{"formula": "silicon-rich amorphous SiN:H containing 13 at.% hydrogen (modeled as Si52N56H16)", "case": "reaction Si-Si + NH3 → Si-NH2 + H-Si of one molecule with one Si-Si bond, at one 2.37 Å bond picked for a low product, with the attacked Si bonded to 3 N and 1 Si, and the leaving Si to 3 N and 1 Si at angles of 98°, 98° and 117° to the bond, at the transition state", "xc": "r2SCAN+rVV10", "remark": "the glass is a bond-switching model; other bonds change too", "Bader charge on the attacked Si atom [e]": 2.63, "Bader effective charge of the departing Si atom [e]": 2.37, "Bader charge of the molecule-derived N [e]": -1.40, "net Bader charge on the transferring H [e]": -0.10}